DFT results

According to transition-state theory on rev-vdW-DF2//r2SCAN+rVV10, the reaction SiH4(g) + H* → SiH3* + H2(g) (exchange with a surface group; the molecule's Si atom gives one of its own H atoms to the leaving group, and takes the surface's) at a surface Si atom on H-covered Si(110) (1.25 nm² cell) (remark: not checked against measurements) has a base-10 logarithm of the per-site rate (s⁻¹, per free site) of barrier crossing from the gas at 1 Torr and 400 °C of -10.0, a base-10 logarithm of the per-site rate (s⁻¹, per free site) of barrier crossing from the gas at 1 Torr and 600 °C of -6.3, a base-10 logarithm of the per-site rate (s⁻¹, per free site) of barrier crossing from the gas at 1 Torr and 800 °C of -3.9 and a base-10 logarithm of the per-site rate (s⁻¹, per free site) of barrier crossing from the gas at 1 Torr and 1000 °C of -2.3.